Computed values

Calculations on Ga₁₀Fe₅Ge (space group P2/m) with r2SCAN meta-GGA yield a formation energy from the elements of -0.01 eV atom⁻¹. Calculations on TmNaO₂ (space group R3̄m) with r2SCAN meta-GGA yield a formation energy from the elements of -3.15 eV atom⁻¹. Calculations on MgSiN₂ (space group P4₁2₁2) with r2SCAN meta-GGA yield a formation energy from the elements of -1.35 eV atom⁻¹. Calculations on CoSrSiH (space group P4/nmm) with r2SCAN meta-GGA yield a formation energy from the elements of -0.49 eV atom⁻¹. Calculations on Ir₃ScB (space group P6̄m2) with r2SCAN meta-GGA yield a formation energy from the elements of -0.63 eV atom⁻¹. With r2SCAN meta-GGA, we obtain for K₂SnSi₃O₉·H₂O (space group P2₁2₁2₁) a formation energy from the elements of -2.42 eV atom⁻¹. With r2SCAN meta-GGA, we obtain for Zn7Mn9S16 (space group P-4) a formation energy from the elements of -1.05 eV atom⁻¹. With rev-vdW-DF2, we obtain for CAsOF₇ (space group P2₁/m) a formation energy from the elements of -1.90 eV atom⁻¹. With HSE06 hybrid DFT, we obtain for Ti₃GeO₈ (space group P2) a formation energy from the elements of -2.79 eV atom⁻¹. With r2SCAN meta-GGA, we obtain for Nb₄Li₃O₁₂ (space group P1) a formation energy from the elements of -2.66 eV atom⁻¹. Calculations on Zn₂Cu₉Si₂ (space group I4̄3m) with r2SCAN meta-GGA yield a formation energy from the elements of -0.03 eV atom⁻¹. Calculations on GaCuMgLi (space group P6₃mc) with r2SCAN meta-GGA yield a formation energy from the elements of -0.20 eV atom⁻¹. With r²SCAN+rVV10, we obtain for Tl4Ge8S3 (space group R-3m) a formation energy from the elements of -0.20 eV atom⁻¹. With r2SCAN meta-GGA, we obtain for Re₆Cu₃LiTe₃S₈ (space group R3̄c) a formation energy from the elements of -0.49 eV atom⁻¹. With r2SCAN meta-GGA, we obtain for GaTi₆SbH₂ (space group I4/mmm) a formation energy from the elements of -0.47 eV atom⁻¹. Calculations on W₂V₂BiTbO₁₂ (space group Pc) with r²SCAN+U yield a formation energy from the elements of -2.50 eV atom⁻¹.